| Crystal | System | Functional | Remark | Result |
|---|---|---|---|---|
| HCN* → CH* + N* on the Ni/Si-terminated NiSi(010) surface (lattice parameters b < a < c) | - | optB88-vdW//rev-vdW-DF2 | the same calculation in rev-vdW-DF2 missed its lab check | activation barrier from the adsorbed reactant 1.10 eV; energy of the transition state relative to the gas-phase reactant -0.65 eV |
| the reaction CH3CH2CH3* → CH3CH2CH2* + H* on Si-terminated NbSi2(10-12) | - | rev-vdW-DF2 | this method missed its lab check | activation barrier from the adsorbed reactant 1.25 eV; energy of the transition state relative to the gas-phase reactant 0.94 eV |
| the reaction CH3C(O)2CHC(CH3)O* → CH3C(CH)O* + CH3C(O)O* on Mo(321) | - | RPBE//rev-vdW-DF2 | - | activation barrier from the adsorbed reactant 0.70 eV |
| scission of surface-bound RuO(OH) into surface-bound RuO and OH on Ru(10-15) | - | optB88-vdW//rev-vdW-DF2 | the same calculation in rev-vdW-DF2 missed its lab check; the barrier may be too low, as DFT didn't follow the whole path | activation barrier from the adsorbed reactant 0.28 eV |
| reaction Rh(acac)(CO)2* → Rh(CH3C(O)CHC(CH2)O)(CO)2* + H* on Rh(211) | acac: acetylacetonate | r²SCAN+rVV10//rev-vdW-DF2 | the same calculation in rev-vdW-DF2 missed its lab check; the slab's lower magnetic state isn't used | activation barrier from the adsorbed reactant 0.47 eV; energy of the transition state relative to the gas-phase reactant -4.30 eV |
| reaction AlH(N(CH3)2)2* → Al(N(CH3)2)2* + H* on Al-terminated RuAl(100) | - | RPBE//rev-vdW-DF2 | - | activation barrier from the adsorbed reactant 1.15 eV; energy of the transition state relative to the gas-phase reactant -0.80 eV |
| Ta(NH)Cl5*-to-Ta(HCl)NCl4* step on an ε-TaN(10-11) slab terminated by N atoms | - | RPBE//rev-vdW-DF2 | the path may rise further; only an estimate, as no saddle converged; the top lies below the separated reactants or products | activation barrier from the adsorbed reactant 0.62 eV |
| the reaction Al(N(CH3)3)* → Al* + N(CH3)3* on Al/Ni-terminated NiAl(110) | - | rev-vdW-DF2 | this method missed its lab check | activation barrier from the adsorbed reactant 0.97 eV |
| reaction Al(N(CH3)2)3* → Al(N(CH3)2)2* + N(CH3)2* on Al-terminated Al3Ti(110) | - | RPBE//rev-vdW-DF2 | the saddle has no imaginary mode on a rigid slab; the barrier may be too low, as DFT didn't follow the whole path | activation barrier from the adsorbed reactant 0.65 eV; energy of the transition state relative to the gas-phase reactant -0.28 eV |
| the reaction Mo(N(CH3)2)3(NH3)* → Mo(N(CH3)2)3* + NH3* on Mo/N-terminated β-Mo2N(001) | - | optB88-vdW//rev-vdW-DF2 | the same calculation in rev-vdW-DF2 missed its lab check | activation barrier from the adsorbed reactant 0.62 eV |
| dissociation of adsorbed AlH(Me-amd) into adsorbed AlH and adsorbed Me-amd on Al/Rh-terminated RhAl(110) | Me-amd: N,N'-dimethylacetamidinate | optB88-vdW//rev-vdW-DF2 | the same calculation in rev-vdW-DF2 missed its lab check; a much lower path may exist; DFT didn't follow the whole path | activation barrier from the adsorbed reactant 2.02 eV |
| H atom transfer from adsorbed C2H2 to the Si-terminated C54-TiSi2(111) surface, leaving CHC* | - | rev-vdW-DF2 | this method missed its lab check | activation barrier from the adsorbed reactant 1.71 eV; energy of the transition state relative to the gas-phase reactant -0.76 eV |
| reaction cyclo[C(CF3)CHC(CF3)OSiO]* → SiOC(CF3)(CHC(CF3)(O))* on Ir(211) | - | optB88-vdW//rev-vdW-DF2 | the same calculation in rev-vdW-DF2 missed its lab check | activation barrier from the adsorbed reactant 0.59 eV |
| Al(CH3O)I_ads → Al(CH3O)_ads + I_ads on aluminum-terminated Al3Ta(110) | - | RPBE//rev-vdW-DF2 | the surface itself rearranges | activation barrier from the adsorbed reactant 0.86 eV |
| CHC* → CH* + C* on Si-terminated Mo5Si3(110) | - | r²SCAN+rVV10//rev-vdW-DF2 | the same calculation in rev-vdW-DF2 missed its lab check; the barrier may be far too high, as the path may not begin at the reactant's lowest pose | activation barrier from the adsorbed reactant 1.78 eV |
| reaction acac* → CH3C(CH)O* + CH3CO* on Si-terminated CoSi2(111) | acac: acetylacetonate | optB88-vdW//rev-vdW-DF2 | the same calculation in rev-vdW-DF2 missed its lab check | activation barrier from the adsorbed reactant 0.71 eV |